DFT results

| compound | system | method | result |
|---|---|---|---|
| monoclinic hafnium oxide | Taᵢ | HSE06 hybrid DFT | r_min(Ta–O), charge state q = -1 2.09 Å |
| YAG garnet | Ta_Al, substitutional site 16a, coordination number 6 with O ligands, mean bond length at the site 1.92 Å | HSE06 hybrid DFT | r_min(Ta–O), charge state q = +2 1.97 Å; distance of the Ta atom from the lattice site, charge +2 0.00 Å; r_min(Ta–O), charge state q = +1 1.98 Å; distance of the Ta atom from the lattice site, charge +1 0.00 Å; r_min(Ta–O), charge state q = 0 2.08 Å; distance of the Ta atom from the lattice site, charge 0 0.00 Å |